DFT results

When Na$_{2}$H$_{2}$OTe (space group Pm) is calculated with DFT (PBEsol), the directional harmonic mean hole mass ⟨1/m$_{h}$*⟩⁻¹ is 1.049 m0. We ran DFT (LDA) on WSSe (space group Cm) (-0.8% equibiaxial strain in (100)) and found that its directional harmonic mean hole mass ⟨1/m$_{h}$*⟩⁻¹ is 0.777 m0. We ran DFT (LDA) on AlF3 (space group Pm-3m) (remark: doubtful) and found that its directional harmonic mean hole mass ⟨1/m$_{h}$*⟩⁻¹ is 2.540 m0. When lanthanum yttrium oxide (LaYO$_{3}$) (space group C2/m) (-1% equibiaxial strain in (001)) is calculated with DFT (r2SCAN), the directional harmonic mean hole mass ⟨1/m$_{h}$*⟩⁻¹ is 1.937 m0, the strain energy per atom is 2.817 meV per atom and the ⟨σ$_{∥}$⟩ (tension positive) is -2.757 GPa.